First-principles data

| Formula | Symmetry | System | Method | Remark | Change of the net moment by a vacancy [μB] |
|---|---|---|---|---|---|
| BiPd6Sc | P4/mmm | neutral point defect V_Pd | DFT (r2SCAN) | - | 0.00 |
| Ag2ZnSiO4 | Pc | neutral O vacancy | DFT (r2SCAN) | - | 0.00 |
| MoV3O6 | R3 | neutral point defect Vac_Mo | DFT (r2SCAN) | - | 2.64 |
| LiBiSi2O6 | C2/c | neutral O vacancy | DFT (r2SCAN) | - | 0.00 |
| LiHf2N3 | Cmcm | neutral N vacancy | DFT (r2SCAN) | - | 0.00 |
| SnRh4Sb3 | Pm | neutral point defect V_Sb | DFT (r2SCAN) | - | 0.00 |
| ordered AuIn0.5Ga0.5 | P21/m | neutral point defect V_In | DFT (r2SCAN) | - | 0.00 |
| V2Ti2SiC3 | P63/mmc | neutral point defect Vac_Si | DFT (r2SCAN) | - | 0.00 |
| Sr2BiV3O11 | P-1 | neutral V vacancy | DFT (r2SCAN) | - | 1 |
| SrLi2SiS4 | I-42m | neutral point defect V_S | DFT (r2SCAN) | - | 0.00 |
| Ca2HfO4 | Pbca | neutral Ca vacancy | DFT (r2SCAN) | - | 2 |
| wurtzite-stannite MgCu2SiSe4 | - | neutral point defect V_Cu | DFT (r2SCAN) | - | 0.00 |
| InRh2Te | P21/c | neutral point defect V_In | DFT (r2SCAN) | - | 0.00 |
| Ga4Nb5 | P63/mcm | neutral point defect V_Nb | DFT (r2SCAN) | - | 0.00 |
| PrNb2Ir2 | I4/mmm | neutral Nb vacancy | DFT (r2SCAN) | 4f moments left out | 0.00 |
| Pb2Li2S3 | R-3m | neutral point defect V_S | r²SCAN+rVV10 | - | 0.00 |
| GaLa2N | Cmcm | neutral point defect V_N | DFT (r2SCAN) | - | 0.00 |
| SnHgSe | Cmme | neutral point defect V_Sn | r²SCAN+rVV10 | - | 0.00 |
| Ca2TiO4 | I4/mmm | neutral O vacancy | DFT (r2SCAN) | - | 0.00 |
| Y2SiTe | I41/amd | neutral point defect V_Te | DFT (r2SCAN) | - | 0.00 |
| AlZn2AsS2 | P3m1 | neutral point defect V_S | DFT (r2SCAN) | - | 0.00 |
| Ga5Ir3 | P-4n2 | neutral point defect V_Ir | DFT (r2SCAN) | - | 0.00 |
| Bi2WO10Te2 | C2/c | neutral point defect V_Te | r²SCAN+rVV10 | - | 0.00 |
| BiSnLa | Cmcm | neutral point defect V_Bi | r²SCAN+rVV10 | - | 0.00 |
| AlAgSc2 | P4/mmm | neutral point defect V_Sc | DFT (r2SCAN) | - | 0.00 |
| WCuBa2O6 | I4/mmm | neutral point defect V_O | DFT (r2SCAN) | - | 0.77 |
| ordered Hg0.2Cd0.8Te | R3m | neutral point defect V_Cd | r²SCAN+rVV10 | - | 0.00 |
| Au3Sr7 | P63mc | neutral point defect V_Sr | DFT (r2SCAN) | - | 0.00 |
| SrLaNiRuO6 | Pc | neutral O vacancy | DFT (r2SCAN) | - | 0.01 |
| NaZnP | P4/nmm | neutral Zn vacancy | DFT (r2SCAN) | - | 0.00 |
| Zn2AuMg | I4/mmm | neutral point defect V_Mg | DFT (r2SCAN) | - | 0.00 |
| Hf2ZnN | P63/mmc | neutral N vacancy | DFT (r2SCAN) | - | 0.00 |